DFT results

formula & symmetry & system & functional & remark & hole conductivity effective mass (directional harmonic mean) [mₑ] \\
\hline
AlGaInN$_{3}$ & #156 & - & r²SCAN & - & 0.582 \\
O$_{5}$Ta$_{2}$ & #59 & - & PBEsol & - & 2.195 \\
vacancy-ordered double perovskite Cl$_{6}$Cs$_{2}$Sn & - & uniaxially strained by +2.4% along [001] & r2SCAN+D3(BJ) & doubtful & 1.662 \\
HfO$_{9}$Pb$_{3}$Sn$_{2}$ & #65 & with the lattice vectors of Pb$_{3}$HfTi$_{2}$O$_{9}$ & r²SCAN & doubtful & 0.558 \\